Computed values

Calculations on Al4Li3Sr2Si (P-4m2, #115) with DFT-r2SCAN yield a basal-plane resistivity due to electron-phonon scattering at 300 K of 35.56 micro-ohm cm, a ρph(300 K) along c of 153.1 micro-ohm cm, an EPC constant λ of 0.694 and an electronic mean free path ℓ at 300 K of 3.878 nm.

With DFT (LDA), we obtain for SnCs2Br3ClI2 (Fmm2, #42) an E_form of -1.52 eV per atom.

With DFT-r2SCAN, we obtain for AlIn3P3Sb (R3m, #160) (+2.25% shear, axes [0001] and [11-20]) a strain energy of 1.188 meV atom⁻¹ and a shear stress component of 0.637 GPa.

Calculations on SnMg2Ge2O8 (C2/m, #12) with OFR2 yield an average volume per atom of 10.9 Å3/atom.

Calculations on Y2ScInN4 (P4/mmm) (-1.5% biaxial strain in the (001) plane) with BEEF-vdW yield a lowest zone-center optical phonon frequency (negative if imaginary) of -211.7 cm^-1.

Calculations on ordered W0.5Mo0.5O2 (Cmmm, #65) (-2.25% [001] uniaxial strain, lateral dimensions fixed) with PBEsol+DMFT yield a largest local d moment surviving at long times in the paramagnet of 0.163 μ_B, a highest instantaneous on-site magnetic moment of the d electrons of 1.659 μ_B and a ratio of the quasiparticle effective mass to the band mass of 1.143.

With PBEsol+SOC, we obtain for Bi2CuRuO6 (R3, #146) (6 GPa) (remark: not the ground state) a D(E) averaged from about 0.2 eV below to about 0.2 eV above EF of 0.558 states/eV per atom, a largest atomic spin magnetic moment of 1.041 μ_B and a maximum absolute local orbital moment of 0.032 μ_B.

With DFT-HSE06, we obtain for Sc2GaP (R-3m) an average volume per atom of 20.2 Å3/atom.

With DFT-PBEsol, we obtain for Bi3RbCs2Te2SSe3 (P1, #1) (remark: doubtful) a static dielectric constant κ of 32.6.

With DFT-PBEsol, we obtain for InAlZnZr (Pmmm, #47) an average volume per atom of 18.0 Å3/atom.

Calculations on ordered Hf2In0.5Al0.5 (P-6m2, #187) (constrained to the Sc4InAl lattice) with WC yield a D(E) averaged from about 0.2 eV below to about 0.2 eV above EF of 1.001 states/eV per atom.

With DFT-r2SCAN, we obtain for NiSb2 (Fm-3m, #225) (remark: without LO-TO splitting) a highest phonon wavenumber at q = 0 (without LO–TO splitting) of 125 cm^-1.

With DFT-PBEsol, we obtain for Y4CaSe7 (Cm, #8) (remark: without LO-TO splitting) a highest phonon wavenumber at q = 0 (without LO–TO splitting) of 235 cm^-1.

With DFT-r2SCAN, we obtain for In3AlS4Se2 (Cm, #8) an E_form of -0.83 eV per atom.

With HISS, we obtain for RuSrP (P4/nmm, #129) a D(E) averaged from about 0.2 eV below to about 0.2 eV above EF of 0.405 states/eV per atom.

Calculations on TiRu2HfO8 (Cmm2, #35) with DFT-PBEsol (remark: without LO-TO splitting) yield a highest phonon wavenumber at q = 0 (without LO–TO splitting) of 735 cm^-1.

With HSE12s, we obtain for Mg2PdO4 (Cmmm) a calculated direct band gap of 3.933 eV.

With rVV10, we obtain for Sn3Se4 (C2/m, #12) (remark: doubtful: it includes the strain energy of another functional's geometry) an E_form of -0.35 eV per atom.

Calculations on Sr2CaSb2 (Cmc21) with DD-r2SCANH yield a calculated direct band gap of 2.211 eV.

Calculations on 3R-GaAgO2 with r2SCAN+D3(BJ) (remark: doubtful) yield a mean high-frequency relative permittivity of 5.579 and a direction-averaged n(0) of 2.362.

With DFT-PBEsol, we obtain for ordered Cs0.75K0.25I (Cmmm, #65) an effective mass of electrons of 0.34 m_0.

With DFT-HSE06, we obtain for B19 AuTi (Pmma, #51) (remark: without LO-TO splitting) a highest phonon wavenumber at q = 0 (without LO–TO splitting) of 227 cm^-1.

Calculations on Ru2SrO6 (P-31m, #162) (+1.6% biaxial strain parallel to (10-10), zero out-of-plane strain) with GAM yield a lowest zone-center optical phonon frequency (negative if imaginary) of 104.2 cm^-1.

With DFT-r2SCAN, we obtain for ordered InAs0.5Sb0.5 (Pmn21, #31) an average volume per atom of 31.7 Å3/atom.